Computed values

Compound	Symmetry	Case	Theory	Result
tetragonal MoO4Sr	-	+1.5% biaxial strain in the (001) plane, other dimensions held	HSE06 hybrid DFT	calculated minimum direct band gap 5.255 eV
La6Pb3O2	I4/mmm	-	DFT (PBEsol)	lowest zone-center optical phonon frequency (negative if imaginary) 35.00 cm^-1